Calculated properties

Compound, Symmetry, Functional, Lowest optical phonon at the zone centre (negative if imaginary) [cm⁻¹]
wurtzite cadmium(II) telluride, #186, r2SCAN, 28.34